Hf2S2SeTe [#8] by rev-vdW-DF2 => formation enthalpy -1.39 eV atom⁻¹
Sn2Ge2S4Se3Te [#156], superlattice with 4/4 periodicity by PBE+D3(BJ) => density 5.327 g/cm3, nearest-neighbor distance averaged over all atoms 2.595 angstrom, cell parameter a 3.645 angstrom, unit-cell edge length c 47.43 angstrom, mean nearest-neighbour (NN) distance of tin for a coordination number of 6 2.660 angstrom, mean nearest-neighbour (NN) distance of germanium for a coordination number of 6 2.568 angstrom
NiFe2Co [#187] by PET-OMat-S (machine-learned potential) => atomic volume 11.2 Å3/atom
Li2Ag4SnGe [P4/mmm], 1 + 1 superlattice by RPBE => D(E) averaged from about 0.4 eV below to about 0.4 eV above E_F 0.229 states/eV per atom
IrNi2Cu3 [#156] by PBE => D(E) averaged from about 0.4 eV below to about 0.4 eV above E_F 0.997 states/eV per atom, near-E_F spin polarization -23.60 %, largest local spin magnetic moment μ_spin 0.605 Bohr magnetons
Mg2ZnCdO4 [#115], superlattice with 1/1 periodicity by MACE-MPA-0 (machine-learned potential) => formation enthalpy -2.05 eV atom⁻¹
tungsten disulfide, freestanding sheet, parallel bilayer, S-on-W stacking by LDA (remark: doubtful) => IP 5.52 eV
TiRuNiAl [#99] by PET-OMat-S (machine-learned potential) => formation enthalpy -0.66 eV atom⁻¹
Ti2CuRuNi2Al2 [#99], superlattice with 2/2 periodicity by PBE => density 6.606 g/cm3, nearest-neighbor distance averaged over all atoms 2.577 angstrom, cell parameter a 3.043 angstrom, unit-cell edge length c 23.44 angstrom, mean nearest-neighbour (NN) distance of ruthenium for a coordination number of 14 2.776 angstrom, mean nearest-neighbour (NN) distance of copper for a coordination number of 14 2.797 angstrom
Ba2CuO2Te [P4/mmm] by PBE => D(E) averaged from about 0.4 eV below to about 0.4 eV above E_F 0.314 states/eV per atom
FeCo2Ni [#123] by PBEsol => magnetic moment per atom 1.58 Bohr magnetons per atom
Th2SiGeTe2 [#123], superlattice with 1/1 periodicity by r2SCAN => atomic volume 27.1 Å3/atom